When CdCaGe [P4/nmm, no. 129] (in the unit cell of CaMgGe) is calculated with DFT (PBEsol), the density of states within about 0.2 eV of the Fermi energy is 0.210 states/eV per atom.
When SnNi₂Hf₂ [Cmmm, no. 65] is calculated with r2SCAN meta-GGA, the frequency of the lowest Γ-point optical mode (negative values denote imaginary frequencies) is 86.65 cm^-1.